1. the reaction Si2H6* + F* → SiH3SiH2* + HF* on Mo(110) precovered with 7.1 F per nm², 1.12 nm² cell: rev-vdW-DF2 (remark: this method missed its lab check on clean surfaces' barriers; the layer rearranges into a higher form than its reference, and a lower one may exist; an adsorbate has partly split; an adsorbed state may be short-lived; it may split as it lands) activation barrier with respect to the separately adsorbed reactants 1.66 eV
2. reaction tmm* + O* → CH2C(CH)CH2* + OH* on Ru(0001), tmm: trimethylenemethane: optB88-vdW//rev-vdW-DF2 (remark: the same calculation in rev-vdW-DF2 missed its lab check) activation barrier with respect to the separately adsorbed reactants 2.02 eV
3. step AlF(ad) + H(ad) → HF(ad) + Al(ad) on the Rh (111) facet: RPBE//rev-vdW-DF2 (remark: only an estimate, as no saddle converged; the top lies below the separated reactants or products) activation barrier with respect to the separately adsorbed reactants 2.27 eV